{"formula": "Ge(100)-(2×1) slab, one OH plus one H per dimer, every OH on the same row side", "case": "1.28 nm² supercell", "xc": "r²SCAN+rVV10", "highest occupied level of the slab's upper half (relative to vacuum) [eV]": -5.06, "lowest unoccupied level of the slab's upper half (relative to vacuum) [eV]": -3.68}
{"formula": "initially clean monoclinic WO₃(001) with 3.7 HCl per nm² adsorbed", "case": "1.08 nm² supercell", "xc": "r²SCAN+rVV10", "highest occupied level of the slab's upper half (relative to vacuum) [eV]": -8.27, "lowest unoccupied level of the slab's upper half (relative to vacuum) [eV]": -6.61}
{"formula": "HF-covered Si(111)-(2×2) adatom–rest-atom reconstruction (3.9 HF per nm², starting from the bare surface)", "case": "1.53 nm² supercell", "xc": "HSE06//r²SCAN+rVV10", "remark": "a rebuilt layer, which a real surface needn't reach; r2SCAN+rVV10 missed its lab check on level shifts", "highest occupied level of the slab's upper half (relative to vacuum) [eV]": -5.95, "lowest unoccupied level of the slab's upper half (relative to vacuum) [eV]": -4.32}
{"formula": "initially clean GaN(101̄0) after adsorption of 8.1 H atoms per nm²", "case": "0.99 nm² supercell", "xc": "r²SCAN+rVV10", "highest occupied level of the slab's upper half (relative to vacuum) [eV]": -6.11, "lowest unoccupied level of the slab's upper half (relative to vacuum) [eV]": -2.70}
{"formula": "initially bare In0.5Ga0.5As(110), after adsorbing 5.5 Cl per nm²", "case": "1.46 nm² cell", "xc": "r²SCAN+rVV10", "remark": "a rebuilt layer, which a real surface needn't reach; the alloy is an ordered stand-in; this method missed its lab check on level shifts", "highest occupied level of the slab's upper half (relative to vacuum) [eV]": -6.74, "lowest unoccupied level of the slab's upper half (relative to vacuum) [eV]": -5.41}
{"formula": "restructured a-InGaZnO₄ with OH groups after adsorption of 5.2 HCl molecules per nm²", "case": "1.16 nm² supercell", "xc": "r²SCAN+rVV10", "remark": "a rebuilt layer, which a real surface needn't reach; one patch of a glass that a learned potential made", "highest occupied level of the slab's upper half (relative to vacuum) [eV]": -7.50, "lowest unoccupied level of the slab's upper half (relative to vacuum) [eV]": -5.26}
{"formula": "initially clean GaAs(110) after adsorption of 13.3 O atoms per nm²", "case": "1.35 nm² supercell", "xc": "HSE06//r²SCAN+rVV10", "remark": "a rebuilt layer, which a real surface needn't reach; r2SCAN+rVV10 missed its lab check on level shifts", "highest occupied level of the slab's upper half (relative to vacuum) [eV]": -6.41, "lowest unoccupied level of the slab's upper half (relative to vacuum) [eV]": -3.41}
{"formula": "initially bare SrO-terminated tetragonal SrTiO₃(001) surface with 2 F in place of each of 0.8 O per nm²", "case": "1.21 nm² supercell", "xc": "r²SCAN+rVV10", "highest occupied level of the slab's upper half (relative to vacuum) [eV]": -4.72, "lowest unoccupied level of the slab's upper half (relative to vacuum) [eV]": -2.22}